Simulation summary

BaCa2O6 [P63/mcm] | r2SCAN | energy of formation -2.0 eV per atom
Ba2CoRuO6 [P63mc] | r2SCAN | density 6.71 g/cm³ | energy above competing phases 17 meV/atom | cohesive energy 5.29 eV/atom
MnMg2LiO4 [C2/m] | PBE | density 3.93 g/cm³ | energy above competing phases 72 meV/atom | cohesive energy 4.82 eV/atom | states at Fermi level 0.07 per eV per atom
LiIO4 [Cmmm] | r2SCAN | density 4.92 g/cm³ | energy above competing phases 176 meV/atom | cohesive energy 3.03 eV/atom
CuO [P42/mmc], double counting: following, kelvin: 600 | PBEsol+DMFT at 600 K | magnetic ions' share of the states at the poorer edge of the gap by DMFT, taken as 0 if there is no gap or a wide band sets it 48 %
Li4TeO5 [I4/m] | r2SCAN | density 4.26 g/cm³ | energy above competing phases 21 meV/atom | cohesive energy 4.16 eV/atom
FeSr2SbO6 [I4/m] | r2SCAN | net moment 0.0 μB per atom
Tl4RbCl5 [P4/m] | r2SCAN+rVV10 | density 6.47 g/cm³ | energy above competing phases 1 meV/atom | cohesive energy 3.11 eV/atom